Calculated properties

formula	case	functional	remark	result
pristine Ru(0001)	ordered monolayer of the carboxylic acid C12H24O2 (R-COOH → RCOO* + ½ H2, R = undecyl), surface density 5.29 molecules per nm², 1 in each cell	rev-vdW-DF2	this kind of calculation missed its lab check; such tilts were far too large	tail tilt angle θ from the surface normal 14 °
Cu2O(100) with 5.6×10¹⁴ cm⁻² bridging OH (copper native oxide model)	full inhibitor layer of bis(dimethylamino)dimethylsilane (bound by SiMe2(NMe2)2 + H* → SiC4H12N* + C2H7N), 1.43 nm² surface unit cell, packing density 1.4 molecules/nm²	rev-vdW-DF2//r2SCAN+rVV10	r2SCAN+rVV10 missed its lab check on layers' densities and losses	average reaction energy per molecule -1.11 eV; reaction energy of putting back the most weakly held molecule -1.17 eV
diamond-cubic germanium	Ti on a lattice site (TiGe), defect conc. 1E20/cm³, charge 0	PBEsol (partly with r2SCAN force constants) + T-matrix and Boltzmann transport	the same calculation in r2SCAN missed its lab check; from a small supercell, whose images affect the defect strongly; the host's gap nearly or wholly closes in this functional	average phonon-defect scattering rate at 0.5 THz due to the mass difference only 0.0016 ns⁻¹; average phonon-defect scattering rate at 1 THz due to the mass difference only 0.029 ns⁻¹; average phonon-defect scattering rate at 1.5 THz due to the mass difference only 0.23 ns⁻¹; average phonon-defect scattering rate at 2 THz due to the mass difference only 1.7 ns⁻¹; average phonon-defect scattering rate at 3 THz due to the mass difference only 5.4 ns⁻¹; average phonon-defect scattering rate at 4 THz due to the mass difference only 1.1 ns⁻¹
aqueous conversion of [Nb(O2)2(OH)(H2O)3] (distorted dodecahedral, singlet, ligand bound by 4 O) to [Nb(HO2)(O2)(OH)2(H2O)] (pentagonal bipyramidal, singlet, ligand bound by 3 O and 1 OH, protonated at coordinated O)	balanced by liquid water; ligand, in any protonation state: peroxide	ωB97M-V/SMD//B3LYP-D4 with no outer waters	not checked against measurements	ΔG°(25 °C) 2.7 kJ/mol
gas-phase dissociative ionization e⁻ + GaBr3(OMe2) → GaBr3 + Me2O⁺ + 2 e⁻	-	r2SCAN-D4//ωB97X-D3(BJ)	not checked against measurements	thermochemical onset at 0 K 10.42 eV
a single Ru adatom on Mo(110) with Mg in a quarter of its top layer	-	r2SCAN+rVV10	the added element's arrangement is assumed	shortest distance to an Mo atom at the most stable adsorption site 2.41 angstrom; zad − z_top(clean) at the lowest-energy site 1.13 angstrom; Bader charge in the most favourable adsorption site -0.92 e; adatom spin moment magnitude (Hirshfeld) at the preferred adsorption site 0.00 Bohr magnetons
bare Al(111) surface	etch step SF6(g) → 3 F (each on 1 Al) + SF3 (near the surface, with no covalent bond to it), where the SF3 is held as a cation (SF6 breaking its S-F bond), surface area of 1.10 nm² per cell	transition-state theory on r2SCAN+rVV10	not checked against measurements; a structure isn't fully relaxed	log10(rate/s⁻¹) per free site, from the gas at 1 Torr and 25 °C 1.9; log10(rate/s⁻¹) per free site, from the gas at 1 Torr and 250 °C 2.8; log10(rate/s⁻¹) per free site, from the gas at 1 Torr and 600 °C 3.5; base-10 logarithm of the forward rate constant in s⁻¹ at 25 °C, with the adsorbed state as the initial state 9.5; base-10 logarithm of the forward rate constant in s⁻¹ at 250 °C, with the adsorbed state as the initial state 11.4
bare TiC(100)	butanethiol adsorbed, 1.21 nm² cell	r2SCAN+rVV10	-	supercell dipole moment change due to adsorption, positive when the positive end points to the vacuum 0.40 e Å; Δφ on adsorption -0.60 eV; vibrational zero-point term in the adsorption energy 0.02 eV; ΔS_ads (harmonic, 250 °C, 1 bar) -179 J/(mol K)
(3-dimethylaminopropyl)dimethylindium adsorbed on hydroxylated wurtzite ZnO(0001), with 5.6 bridging OH per nm²	coverage 0.92 per nm², intact	r2SCAN+rVV10	partly dissociated, with a bond stretched by over 18%; the slab has an unscreened polarization field; a bond of the surface opens	Bader charge on the adsorbate (net, positive for electron loss) -0.01 e; vacuum energy level shift on adsorption 1.01 eV
two-atom system of uncharged B and Hg in free space	lowest electronic state identified	scalar-relativistic r2SCAN	-	energy of the HOMO with the atoms 1.8 Å apart -4.59 eV; energy of the HOMO with the atoms 2 Å apart -4.50 eV; energy of the HOMO with the atoms 2.2 Å apart -4.43 eV
B-substituted wurtzite AlN (16.7% of all cation sites) with substitution limited to every second c-plane cation layer	stress-free Al40B8N48 supercell, coherent polarization reversal via the layered hexagonal structure	r2SCAN+rVV10	-	volume per cation site (TS) 18.86 Å^3; saddle-point c/a ratio 1.342; calculated band gap Eg (at the transition state) 3.3 eV
the aqueous cleavage of the Hf-O bond of Hf(OH)3-OTi(OH)3 (a cluster model of doped or mixed HfO2) by HF2⁻	3 further explicit waters, etchant at 1 mol/L, a path on which the metal first binds the new group	PBE0-D3(BJ)/SMD//B3LYP-D4	this method missed its lab check; the vibrations don't confirm a saddle; includes the metal's uptake of water; the metal may hold too few waters; forms with a further bridge, which can be much lower, were left out	G_rel of the 1st TS (forming Hf–F bond, 25 °C, zero at separated reactants) -6.3 kJ/mol